First-principles data

BiSeO (I4/mmm) by PBEsol (remark: without LO-TO splitting) → top optical phonon 390 cm-1
Al2Pd3Zn (#123) by r2SCAN → volume 14.1 Å³/atom
CaLaIrCu (P3m1) by r2SCAN → computed band gap 0.00 eV
NbIrCu4 (F-43m) by MACE-MPA-0 (machine-learned potential) (remark: without LO-TO splitting) → top optical phonon 329 cm-1
TaHfVN3 (#174) by PBEsol → density of states within about 0.2 eV of the Fermi level 0.345 states/eV per atom, shear modulus (Hill average) 156.5 GPa, Young's modulus (Hill average) 395.6 GPa, elastic constant C11 483.4 GPa, elastic constant C12 206.4 GPa, elastic constant C13 125.3 GPa
Hg3ZnSe2STe (#8) by r2SCAN → mean distance from S to its 4 nearest neighbours 2.549 Å, mean distance from Se to its 4 nearest neighbours 2.639 Å
Sc2FeCuCo4C2 (#139), pressure: 4 GPa by vdW-DF3-opt1 → computed band gap 0.00 eV
Fr2Tl2I3Br (#6), +2% strain along the [001] axis, no transverse cell relaxation by r2SCAN+SOC → computed smallest direct gap 3.070 eV
TaPt (#63), biaxial ε∥ = +3%, (010) plane by EAM (force field) (remark: without LO-TO splitting) → top optical phonon 146 cm-1
SnCl3Br (#31) by HSE06+D3 → computed smallest direct gap 4.606 eV
Pb4SnS4Se (#160) by HSE06 → volume 26.7 Å³/atom
15R-zinc sulphide, +3.6% strain applied along the [11-20] axis by HSE06 → computed smallest direct gap 3.296 eV; vs lab value: unstrained ZnS (sphalerite, F-43m): band gap 3.6 eV (at Γ)
Ca2Co3Au (#166) by HSE06 → bulk modulus 66 GPa
SrCdWMoO8 (I-4) by PBEsol (remark: without LO-TO splitting) → top optical phonon 892 cm-1
K2BaW2O8 (R-3m) by PBEsol → energy of formation -2.44 eV/atom
silicon (#12), biaxial ε∥ = +1.5%, (001) plane by r2SCAN → lattice constant a 14.04 Å, lattice constant b 3.906 Å, lattice constant c 6.276 Å, density 2.185 g/cm³, mean distance to the nearest neighbour 2.345 Å, shortest distance from Si to its first shell of neighbours 2.314 Å; vs lab value: unstrained Si (cubic, Fd-3m): density 2.33 g/cm³ (298 K)